Calculations on In4PSb3 in Pmm2 with PET-MAD-S 1.6 (machine-learned potential) yield an E<sub>form</sub> of -0.2 eV atom⁻¹.

Calculations on TiMo in R-3m with LAK (remark: doubtful: it includes the strain energy of another functional's geometry) yield an E<sub>form</sub> of 0.3 eV atom⁻¹.

Calculations on Zr3Co2Ni2Si5 in Pmm2 with AM05 (remark: doubtful: it includes the strain energy of another functional's geometry) yield an E<sub>form</sub> of -0.6 eV atom⁻¹.

Calculations on MnFe<sub>5</sub>Co in Cm with SevenNet-l3i5 (machine-learned potential) yield an E<sub>form</sub> of 0.0 eV atom⁻¹.